formula, symmetry, system, theory, computed band gap [eV]
W4Ru3Ir, Fmm2, -, PBEsol+DMFT, 0.00
LaRuGe, P4/nmm, "(100) surface, 4.3 Å film", HSE, 0.00